interstitial-type O defect near the interface of an orthorhombic HfO₂(100) layer on non-crystalline SiO₂, 6.2 Å into the amorphous SiO2 from interface 2, bonded to 2 Si at charge 0, bonded to 2 Si at charge -2 by HSE (remark: one site in one model; shallow levels aren't counted; its depth differs with its charge) -> most stable charge state for EF at the valence band maximum of orthorhombic HfO₂ 0.00 e, preferred charge state with EF at the bottom of the conduction band of orthorhombic HfO₂ -2 e